According to r2SCAN+rVV10, Pb₂CdI₆ (P-3m1) has a formation energy per atom of -0.71 eV atom⁻¹.

At the r2SCAN+rVV10 level, HfZr₂O₅Te (P-3m1) shows a formation energy per atom of -3.27 eV atom⁻¹.

According to the learned potential PET-MAD (on structures that it relaxed and DFT didn't), Li₂Cr₂Si₂O₁₁ (P1) (ion: Li, by: vacancy) has an Em for Li vacancy migration (ML potential) of 0.20 eV.

At the r2SCAN+rVV10 level, KAg2PSe4 (I-42m) shows a formation energy per atom of -0.46 eV atom⁻¹.

According to HSE06, LiTlO (P3m1) has a calculated energy gap of 1.60 eV.

According to HSE06 with spin-orbit coupling, CuAlGeS₄ (Imma) has a calculated energy gap of 0.98 eV.

According to r2SCAN, Na₆AgCl₈ (Fm-3m) has a formation energy per atom of -1.77 eV atom⁻¹.

At the r2SCAN level, SrZnSn (P-6m2) shows a ρ_calc of 5.26 g/cc, a cohesive energy of 2.76 eV atom⁻¹ and a density of states at the Fermi energy of 0.39 per eV per atom.

At the r2SCAN+rVV10 level, TlTaO₂I₂ (P4/mmm) shows a magnetic moment of 0.00 μB per atom.

At the HSEsol level, AcCuMgS₃ (P2₁/m) shows a formation energy per atom of -1.65 eV atom⁻¹.

At the PBEsol+U+V level, FeGaS₃ (Cm) (element: Fe) shows an average linear-response Hubbard U of 5.82 eV, an average metal–ligand intersite Hubbard V from linear response of 0.65 eV and a fraction of d character at the top of the valence band in PBEsol+U+V of 4 %.

At the r2SCAN level, Li4ZnN2 (Immm) (no spin) shows a shear modulus of 24 GPa and a Young's modulus of 63 GPa.

According to r2SCANh, Ba₃HgTa₂O₉ (P-3c1) has a calculated minimum vertical gap between the valence and conduction bands of 4.65 eV, a calculated Eg (with SOC) of 4.42 eV, a ρ_calc of 8.40 g/cc and an energy above the convex hull of competing phases of 17 meV per atom.

At the G₀W₀@r2SCAN level, MgSO₄ (I-4) (start: r²SCAN) shows a minimum over k of Ec(k) − Ev(k) in r2SCAN-based G0W0 of 9.84 eV and a difference between the direct and fundamental band gaps (G0W0 from r2SCAN) of 0.00 eV.

At the r2SCAN+rVV10 level, La₃Ge₅ (Fdd2) shows a formation energy per atom of -0.88 eV atom⁻¹.

At the r2SCAN+rVV10 level, La₃SnSe₃ (I4/mmm) shows a volume of 28.5 Å³ per atom.

According to PBE, NdNiGa (Pnma) has a formation energy per atom of -0.56 eV atom⁻¹.

At the r2SCAN level, Sc₂SiI (P6₃/mmc) shows a formation energy per atom of -0.90 eV atom⁻¹.

According to r2SCAN, Li₆Tl₂Pb (Cmmm) (spin-unpolarized) has a volume of 19.8 Å³ per atom.

According to r2SCANh, ordered MgHf₀.₅Ti₀.₅O₃ (R3) has a volume of 10.8 Å³ per atom.

At the r2SCAN+rVV10 level, MnCrTeSeI (Pnma) shows a volume of 26.0 Å³ per atom.

According to r2SCAN+rVV10, CsSrBr₃ (Pnma) has a calculated minimum vertical gap between the valence and conduction bands of 5.28 eV.

According to r2SCAN, Fe₄NiP (P-3m1) has a volume of 11.2 Å³ per atom.

According to r2SCAN+rVV10, BiCrCl₆ (P-31c) has a formation energy per atom of -1.38 eV atom⁻¹.